Simulation summary

| compound | symmetry | case | theory | density of states within about 0.4 eV of the Fermi level [states/eV per atom] | energy relative to the unstrained cell [meV/atom] | mean in-plane stress, positive in tension [GPa] |
|---|---|---|---|---|---|---|
| In4Pd6SnPb | C2/m | +0.5% biaxial strain in the (100) plane | GGA-PBEsol | 0.320 | 0.438 | 0.810 |